First-principles data

P4N6O in Pnnm by GW (G0W0@PBE) → computed width of the largest electronic gap close to EF 6.285 eV, computed occupied-unoccupied gap 6.285 eV
RbPO3 (rubidium metaphosphate) in P21/c, Cs_Rb defect, 1 in 8 by RS-DDH → computed width of the largest electronic gap close to EF 9.405 eV, computed occupied-unoccupied gap 9.405 eV
CdGa4P4S in Cm, Ti_Ga defect (site 2 of 4), 1 in 12 by HSE06 (remark: doubtful) → computed width of the largest electronic gap close to EF 1.492 eV
rhombohedral lanthanum gallate by HISS → computed width of the largest electronic gap close to EF 6.778 eV, computed occupied-unoccupied gap 6.778 eV; vs experiment: LaGaO3 (orthorhombic perovskite, Pnma): band gap 4.4 eV
KYTe2 in R-3m by r2SCAN → computed width of the largest electronic gap close to EF 1.682 eV, computed occupied-unoccupied gap 1.682 eV
Mg3ZnO4 in C2/c, neutral V_O defect (next to 4 Mg and 2 Zn), 32-atom cell by DSH → computed width of the largest electronic gap close to EF 4.601 eV, computed occupied-unoccupied gap 4.601 eV
SrSn2Te3 in Pmc21, neutral Te_Sn defect (6-fold site), 24-atom cell by B3LYP (remark: doubtful: the moment doesn't fit the electron count, so bands are partly filled on this k-mesh) → computed width of the largest electronic gap close to EF 0.572 eV, computed occupied-unoccupied gap 0.000 eV, total magnetization of the cell 1 μ_B, highest spin moment of any atom 0.412 μ_B
NaMnO4 (sodium permanganate) in P21/c, Cr_Mn defect, 1 in 4 by HSE06 → computed width of the largest electronic gap close to EF 2.449 eV, computed occupied-unoccupied gap 2.449 eV, total magnetization of the cell 1 μ_B, highest spin moment of any atom 0.680 μ_B
KInTe2 in I4/mcm by HSE06 → computed width of the largest electronic gap close to EF 1.817 eV, computed occupied-unoccupied gap 1.817 eV
In2GaSe2S in P3m1, neutral V_Ga defect (site 1 of 2), 36-atom cell by MS-B86bl → computed width of the largest electronic gap close to EF 0.239 eV, computed occupied-unoccupied gap 0.000 eV
dreyerite (bismuth orthovanadate), W_V defect, 25% W by HSE06 → computed width of the largest electronic gap close to EF 2.759 eV, computed occupied-unoccupied gap 0.000 eV, total magnetization of the cell 1 μ_B, highest spin moment of any atom 0.416 μ_B
NaLi2MoF6 in R-3, Br substituting for F, 1 in 24 by HSE06 → computed width of the largest electronic gap close to EF 4.233 eV, computed occupied-unoccupied gap 4.233 eV, total magnetization of the cell 12 μ_B, highest spin moment of any atom 1.992 μ_B
Hf2TiGeO8 in P2/m, neutral V_O defect (next to 2 Ge and 1 Hf), 24-atom cell by HSE06 → computed width of the largest electronic gap close to EF 1.760 eV, computed occupied-unoccupied gap 1.181 eV
CsBeBr3 in Cmc21, Te_Br defect (next to 2 Be), 1 in 18 by SCAN → computed width of the largest electronic gap close to EF 3.333 eV, computed occupied-unoccupied gap 1.044 eV
MgHgSe2 in P21/m by HSE06 → computed width of the largest electronic gap close to EF 1.348 eV, computed occupied-unoccupied gap 1.348 eV
Cd6S5Te in Cm, neutral V_S defect (site 5 of 5), 36-atom cell by mBEEF → computed width of the largest electronic gap close to EF 1.460 eV, computed occupied-unoccupied gap 1.460 eV